Crystal; System; Functional; Remark; Result
low-cristobalite SiO₂(101) with 4.9 single silanol groups per square nanometre; "reaction Zn-O-H* + Hf(NMe2)4 → Zn-O-Hf(NMe2)3* + HNMe2 (next cycle's ligand exchange; following O-H* + ZnMe2 → O-ZnMe* + CH4 and then O-ZnMe* + H2O → O-Zn(OH)* + CH4; the grafted Zn is bonded to one O and one OH of the surface), 1.63 nm² cell"; r2SCAN+rVV10; -; "Bader partial charge of the reacting oxygen atom at the transition state -1.31 e; Bader partial charge of the reacting hydrogen atom at the transition state 0.57 e; Bader partial charge of the reacting hafnium atom at the transition state 2.47 e; Bader partial charge of the reacting nitrogen atom at the transition state -1.25 e"
amorphous Al₂O₃ with 7.2 OH/nm²; "reaction O-H* + MoO2Cl2 → O-MoO2Cl* + HCl at a full inhibitor layer of aniline (bound by aniline + OH* → C6H6N* + H2O; 4.5 per nm²), 1.11 nm² cell"; r2SCAN+rVV10; "an unconfirmed saddle; one patch of a glass that a learned potential made; the slab has a lower form"; "atoms-in-molecules (AIM) charge of the reacting O atom at the transition state -1.59 e; atoms-in-molecules (AIM) charge of the reacting H atom at the transition state 0.40 e; atoms-in-molecules (AIM) charge of the reacting Mo atom at the transition state 2.47 e; atoms-in-molecules (AIM) charge of the reacting Cl atom at the transition state -0.37 e"